{"formula": "W(001)/orthorhombic Hf0.5Zr0.5O2/W(001) stack with 6.0 extra O atoms per nm²", "case": "W vacancy (in the electrode's outer plane that the polarization points towards; nearest its centre are O at 1.4 Å, W at 2.2 Å and O at 2.3 Å) in a stack", "xc": "PBEsol on r2SCAN geometries", "remark": "atoms' shifts narrowly missed their lab check; one small model of the interface; the stack has a lower, rebuilt form; includes a wider rearrangement of the stack; atoms move off their sites", "initial-state W 4f binding energy shift due to the defect, for a single atom 3.5 Å from the defect centre [eV]": 0.05, "initial-state W 4f binding energy shift due to the defect, for a single atom 3.7 Å from the defect centre [eV]": -0.21, "initial-state Zr 3d binding energy shift due to the defect, for a single atom 3.8 Å from the defect centre [eV]": 0.10, "initial-state O 1s binding energy shift due to the defect, for a single atom 3.8 Å from the defect centre [eV]": 0.46, "initial-state O 1s binding energy shift due to the defect, for a single atom 3.9 Å from the defect centre [eV]": -0.33}